DFT results

[HSE06] θ-Al2O3 in C2/m, F on O's site next to a vacancy of O, in its lowest form at each charge (remark: not checked against measurements): V_rel (q = -1, E_F = VBM) = 3.0 Å3, relaxation volume of the defect with charge -1, electron chemical potential at the CBM = -4.3 Å3, strain derivative of the defect formation energy, dE_f/dε, for biaxial tension in the (001) plane, q = -1, E_F at the VBM = -120 meV/%, dE^f/dε under [100] uniaxial tension, charge state -1, E_F = E_V = -20 meV/%
[RPBE] fluorite-type cobalt disilicide in Fm-3m, Sn_Co (remark: not checked against measurements): Ω_rel = 21.3 Å3, slope of the defect formation energy versus biaxial strain in the (001) plane (tensile positive) = -170 meV/%, dE_f/dε (uniaxial stress ∥ [100], tensile ε > 0) = -52 meV/%
[r2SCAN] cubic NiAl (nickel monoaluminide) in Pm-3m, diffusion of interstitial nitrogen, rate-limiting transition state for 3D diffusion, N with 2 Al and 2 Ni neighbors (remark: rough, from a coarse k-mesh): Ω_rel = 10.3 Å3
[r2SCAN] monoclinic HfZrO4 (HZO) in Pc, Si_Hf, chemically ordered alloy, most stable configuration at every charge state (remark: not checked against measurements): V_rel (q = -1, E_F = VBM) = 3.2 Å3, relaxation volume of the defect with charge -1, electron chemical potential at the CBM = 1.1 Å3
[HSE06] rhombohedral lanthanum aluminate in R-3c, Mg_Al, ground-state structure at each charge state q (remark: rough, as the host's stress is far from linear; not checked against measurements): V_rel (q = +1, E_F = VBM) = 8.8 Å3, relaxation volume of the defect with charge +1, electron chemical potential at the CBM = 7.3 Å3
[PBEsol] rutile GeO2 in P42/mnm, interstitial H, in the lowest form on its migration path (remark: not checked against measurements): V_rel (q = +1, E_F = VBM) = 3.0 Å3, relaxation volume of the defect with charge +1, electron chemical potential at the CBM = 11.2 Å3
[DD-r²SCAN] zinc-blende gallium arsenide, Ru_i, ground-state structure at each charge state q: V_rel (q = +2, E_F = VBM) = 7.2 Å3, relaxation volume of the defect with charge +2, electron chemical potential at the CBM = 43.7 Å3, strain derivative of the defect formation energy, dE_f/dε, for biaxial tension in the (001) plane, q = +2, E_F at the VBM = -39 meV/%, dE^f/dε under [110] uniaxial tension, charge state +2, E_F = E_V = -19 meV/%
[HSE06] beta-gallium oxide, O_i–H_i pair, ground-state structure at each charge state q (remark: not checked against measurements): V_rel (q = -1, E_F = VBM) = 16.0 Å3, relaxation volume of the defect with charge -1, electron chemical potential at the CBM = 8.6 Å3, strain derivative of the defect formation energy, dE_f/dε, for biaxial tension in the (001) plane, q = -1, E_F at the VBM = -275 meV/%, dE^f/dε under [100] uniaxial tension, charge state -1, E_F = E_V = -66 meV/%
[r2SCAN] orthorhombic NiAl3 in Pnma, V_Al, the 8d Al site: defect relaxation volume (192-site supercell) = -4.3 Å3, d_min(vacancy–Ni) = 2.48 Å
[r2SCAN] Rh in Fm-3m, Pt on Rh's site: defect relaxation volume (216-site supercell) = 1.6 Å3, separation between the defect atom and its nearest Rh neighbour = 2.71 Å, Bader net charge of the platinum atom forming the defect = -0.32 e
[r2SCAN] hexagonal lanthanum oxide, V_O–Ge_La pair, ground-state structure at each charge state q (remark: not checked against measurements): V_rel (q = +1, E_F = VBM) = 0.4 Å3, relaxation volume of the defect with charge +1, electron chemical potential at the CBM = 0.7 Å3, strain derivative of the defect formation energy, dE_f/dε, for biaxial tension in the (001) plane, q = +1, E_F at the VBM = 220 meV/%, strain sensitivity of the defect formation energy under [100] uniaxial tensile stress, signed minimum over orientations (q = +1, Fermi level at VBM) = 36 meV/%, maximum strain derivative of the defect formation energy over orientations, uniaxial tension along [100], charge state +1, Fermi level at the VBM = 55 meV/%
[r²SCAN (VASP)] Au in Fm-3m, Pd on Au's site at the intrinsic stacking fault on (111): relaxation volume at a bulk-like site far from the fault plane = -2.8 Å3
[HSE06] diamond cubic Si in Fd-3m, N on Si's site next to interstitial C, in its lowest form at each charge: V_rel (q = -1, E_F = VBM) = -23.1 Å3, relaxation volume of the defect with charge -1, electron chemical potential at the CBM = -20.2 Å3, minimum dE_f/dε over defect orientations for biaxial tensile strain in the (001) plane, q = -1, E_F at the VBM = 79 meV/%, maximum dE_f/dε over defect orientations for biaxial tensile strain in the (001) plane, q = -1, E_F at the VBM = 353 meV/%, strain sensitivity of the defect formation energy under [110] uniaxial tensile stress, signed minimum over orientations (q = -1, Fermi level at VBM) = 18 meV/%, maximum strain derivative of the defect formation energy over orientations, uniaxial tension along [110], charge state -1, Fermi level at the VBM = 222 meV/%
[r2SCAN] orthorhombic TiSi2 (titanium disilicide) in Fddd, Zr_Si, lattice parameters ordered a < b < c: defect relaxation volume (192-site supercell) = 12.9 Å3, separation between the defect atom and its nearest Ti neighbour = 2.68 Å, Bader net charge of the zirconium atom forming the defect = 1.01 e
[r2SCAN] B20 cobalt monosilicide in P2_13, Mg_Co (remark: not checked against measurements): Ω_rel = 8.6 Å3, slope of the defect formation energy versus biaxial strain in the (001) plane (tensile positive) = -163 meV/%, dE_f/dε (uniaxial stress ∥ [100], tensile ε > 0) = -59 meV/%
[DD-r²SCAN] zinc-blende SiGe, W_i, chemically ordered alloy, most stable configuration at every charge state (remark: not checked against measurements): V_rel (q = +1, E_F = VBM) = 7.3 Å3, relaxation volume of the defect with charge +1, electron chemical potential at the CBM = 4.6 Å3, strain derivative of the defect formation energy, dE_f/dε, for biaxial tension in the (001) plane, q = +1, E_F at the VBM = -51 meV/%, strain sensitivity of the defect formation energy under [110] uniaxial tensile stress, signed minimum over orientations (q = +1, Fermi level at VBM) = -26 meV/%, maximum strain derivative of the defect formation energy over orientations, uniaxial tension along [110], charge state +1, Fermi level at the VBM = -23 meV/%
[r2SCAN] hexagonal TaSi2 (tantalum disilicide) in P6_222, off-center C_Ta: defect relaxation volume (243-site supercell) = -0.6 Å3, separation between the defect atom and its nearest Si neighbour = 1.86 Å, C defect-atom offset from the site center, Δr = 1.25 Å, Bader net charge of the carbon atom forming the defect = -2.66 e
[r2SCAN] CaF2-type nickel disilicide, Nb_Ni (remark: not checked against measurements): Ω_rel = 16.0 Å3, m_loc (solute) = 0.5 μB, total magnetization change on defect formation = 1.0 μB, slope of the defect formation energy versus biaxial strain in the (001) plane (tensile positive) = -99 meV/%, dE_f/dε (uniaxial stress ∥ [100], tensile ε > 0) = -29 meV/%
[HSE06] baddeleyite (zirconia), Fe_Zr, ground-state structure at each charge state q (remark: not checked against measurements): V_rel (q = -2, E_F = VBM) = 1.8 Å3, relaxation volume of the defect with charge -2, electron chemical potential at the CBM = 2.9 Å3
[RPBE] B2 ruthenium aluminide in Pm-3m, Li_Al (remark: not checked against measurements): Ω_rel = -1.2 Å3, slope of the defect formation energy versus biaxial strain in the (001) plane (tensile positive) = 15 meV/%, dE_f/dε (uniaxial stress ∥ [100], tensile ε > 0) = 5 meV/%
[HSE06] wurtzite aluminum nitride, V_N–C_N pair, ground-state structure at each charge state q (remark: not checked against measurements): V_rel (q = 0) = 2.7 Å3, dE_f/dε for biaxial strain in the (001) plane, tension positive, q = 0 = -86 meV/%, strain derivative of the defect formation energy for uniaxial stress along [100] (tensile strain positive), charge state 0, minimum over defect orientations = -35 meV/%, strain derivative of the defect formation energy for uniaxial stress along [100] (tensile strain positive), charge state 0, maximum over defect orientations = -22 meV/%
[HSE06] InGaZnO4 in P2/m, vacancy of Ga, with its cations ordered, in its lowest form at each charge (remark: a doubtful state; not checked against measurements): V_rel (q = 0) = 6.4 Å3
[DD-r²SCAN] C in Fd-3m, Sb on C's site, in its lowest form at each charge: V_rel (q = +1, E_F = VBM) = 16.9 Å3, relaxation volume of the defect with charge +1, electron chemical potential at the CBM = 17.7 Å3, strain derivative of the defect formation energy, dE_f/dε, for biaxial tension in the (001) plane, q = +1, E_F at the VBM = -882 meV/%, dE^f/dε under [110] uniaxial tension, charge state +1, E_F = E_V = -436 meV/%
[DD-r²SCAN] rutile SnO2 in P42/mnm, vacancy of O next to a vacancy of O, in its lowest form at each charge (remark: not checked against measurements): V_rel (q = +2, E_F = VBM) = 1.8 Å3, relaxation volume of the defect with charge +2, electron chemical potential at the CBM = 19.0 Å3, strain derivative of the defect formation energy, dE_f/dε, for biaxial tension in the (001) plane, q = +2, E_F at the VBM = -147 meV/%, dE^f/dε under [100] uniaxial tension, charge state +2, E_F = E_V = -29 meV/%
[r2SCAN] bixbyite indium oxide in Ia-3, N_O–C_O pair, ground-state structure at each charge state q (remark: not checked against measurements): V_rel (q = +3, E_F = VBM) = 13.8 Å3, relaxation volume of the defect with charge +3, electron chemical potential at the CBM = 30.0 Å3, minimum dE_f/dε over defect orientations for biaxial tensile strain in the (001) plane, q = +3, E_F at the VBM = -152 meV/%, maximum dE_f/dε over defect orientations for biaxial tensile strain in the (001) plane, q = +3, E_F at the VBM = -139 meV/%, strain sensitivity of the defect formation energy under [110] uniaxial tensile stress, signed minimum over orientations (q = +3, Fermi level at VBM) = -68 meV/%, maximum strain derivative of the defect formation energy over orientations, uniaxial tension along [110], charge state +3, Fermi level at the VBM = -31 meV/%
[PBEsol] theta-tantalum nitride in P-6m2, B_i, at the global minimum of its migration energy profile (remark: a rival form or path lies close; not checked against measurements): Ω_rel = 10.3 Å3
[r2SCAN] alpha-quartz SiO2 in P3221, P on Si's site next to interstitial O, in its lowest form at each charge (remark: not checked against measurements): V_rel (q = 0) = 6.7 Å3
[r2SCAN] cubic Al3Sc (scandium trialuminide) in Pm-3m, Al_i: defect relaxation volume (216-site supercell) = 26.7 Å3, separation between the defect atom and its nearest Al neighbour = 2.53 Å
[HSE06] polar orthorhombic hafnium oxide in Pca2_1, Si_Hf–F_O pair, ground-state structure at each charge state q (remark: not checked against measurements): V_rel (q = -1, E_F = VBM) = 9.4 Å3, relaxation volume of the defect with charge -1, electron chemical potential at the CBM = 8.0 Å3, strain derivative of the defect formation energy, dE_f/dε, for biaxial tension in the (001) plane, q = -1, E_F at the VBM = -158 meV/%, dE^f/dε under [100] uniaxial tension, charge state -1, E_F = E_V = -33 meV/%
[r2SCAN] β-silicon carbide, Zn_Si, ground-state structure at each charge state q (remark: not checked against measurements): V_rel (q = -2, E_F = VBM) = 5.6 Å3, relaxation volume of the defect with charge -2, electron chemical potential at the CBM = 6.5 Å3, strain derivative of the defect formation energy, dE_f/dε, for biaxial tension in the (001) plane, q = -2, E_F at the VBM = -107 meV/%, dE^f/dε under [110] uniaxial tension, charge state -2, E_F = E_V = -57 meV/%
[r2SCAN] cubic LiAl (lithium aluminide) in Fd-3m, Li_i, interstitial void site, not a split interstitial, lowest-energy configuration found: defect relaxation volume (108-site supercell) = 17.2 Å3, Bader charge of the Li interstitial = 0.79 e
[HSE06] β-silicon nitride, O_N–C_Si pair, ground-state structure at each charge state q (remark: not checked against measurements): V_rel (q = 0) = -5.5 Å3